formula & case & method & remark & nuclear quadrupole coupling constant C_Q of ⁷¹Ga [MHz] \\
\hline
amorphous form of InGaZnO4 & Ga atom (bonded to 5 O; 2.91 Å from the defect) at an O vacancy holding two H (charge +2; as one H on metal and a hydroxyl; the missing O was bonded to 2 In and 1 Zn; nearest metals In at 2.0 Å, In at 2.3 Å, Zn at 2.7 Å, Ga at 3.4 Å and Ga at 3.6 Å) & LAK on r2SCAN geometries & such values missed their lab check; a learned potential made the glass; the structure isn't a minimum in HSE06 & 7.6 \\